| compound | system | theory | shortest Ga_ads–Cu_surf bond distance [angstrom] |
|---|---|---|---|
| GaEt3 adsorbed on bare Cu(111) | 1.14 intact molecules per nm² | rev-vdW-DF2 | 2.78 |